DFT results

| Compound | System | Functional | Remark | log10 of the reactive sticking coefficient at 300 °C, neglecting site blocking by the layer |
|---|---|---|---|---|
| CH3CH2I* dissociation to CH3CHI* + H* on O/Ru(0001) with 9.8 O atoms/nm² | cell cross-section 1.02 nm^2 | harmonic transition-state theory on r2SCAN+rVV10//rev-vdW-DF2 | the same calculation in rev-vdW-DF2 missed its lab check on clean surfaces' barriers; the layer rearranges into a higher form than its reference, and a lower one may exist; any barrier to entering the layer is left out | -2.4 |